## transition state of the gas-phase ligand exchange Rh(CH2CHCH2)(CO)2 + SiH3N(CH3)2 → Rh(N(CH3)2)(CO)2 + SiH3CH2CHCH2, on the singlet surface
ωB97X-D3(BJ) results
Rh-C distance (breaking bond): 2.25 Å
Rh-C Mayer bond order (breaking bond): 0.75
Si-N distance (breaking bond): 1.95 Å
Si-N Mayer bond order (breaking bond): 0.63
Rh-N distance (forming bond): 2.15 Å
Rh-N Mayer bond order (forming bond): 0.36

## an intermediate of the gas-phase ligand exchange Rh(C2H4)2Cp + Al(CH3)3 → Rh(C2H4)2(CH3) + Al(CH3)2Cp, singlet, with both the old and the new bonds
ωB97X-D3(BJ) results
Rh-C distance (bond that the reaction breaks): 2.30 Å
Rh-C Mayer bond order (bond that the reaction breaks): 0.70
Al-C distance (bond that the reaction breaks): 2.16 Å
Al-C Mayer bond order (bond that the reaction breaks): 0.50
Rh-C distance (bond that the reaction forms): 2.16 Å
Rh-C Mayer bond order (bond that the reaction forms): 0.63

## the transition state of the gas-phase ligand exchange Rh(cod)Cp + AlCl3 → Rh(cod)Cl + AlCpCl2, singlet path, step 1 of 2; cod: 1,5-cyclooctadiene
ωB97X-D3(BJ) results
Rh-C distance (bond that the reaction breaks): 2.18 Å
Rh-C Mayer bond order (bond that the reaction breaks): 1.29
Al-Cl distance (bond that the reaction breaks): 2.17 Å
Al-Cl Mayer bond order (bond that the reaction breaks): 0.85
Rh-Cl distance (bond that the reaction forms): 2.65 Å
Rh-Cl Mayer bond order (bond that the reaction forms): 0.34

## bimolecular gas-phase exchange Rh(CH2CHCH2)3 + Al(C2H5)3 → Rh(CH2CHCH2)2(C2H5) + Al(CH2CHCH2)(C2H5)2
ωB97X-D3(BJ) results
Rh-C distance (new bond in the first product): 2.03 Å
Rh-C Mayer bond order (new bond in the first product): 0.96
Hirshfeld charge on the Rh in the first product: 0.37 e
Al-C distance (new bond in the second product): 2.00 Å
Al-C Mayer bond order (new bond in the second product): 1.52
Hirshfeld charge on the Al in the second product: 0.48 e